First-principles data

Au7Ga2In2 (C2/m, no. 12) by DFT-r2SCAN => number of 5d electrons per gold atom in filled states 9.6, barycentre of the filled part of the Au 5d band referenced to the Fermi energy -4.80 eV, number of 5s electrons per indium atom in filled states 1.4, barycentre of the filled part of the In 5s band referenced to the Fermi energy -5.65 eV, number of 5p electrons per indium atom in filled states 2.1, barycentre of the filled part of the In 5p band referenced to the Fermi energy -3.86 eV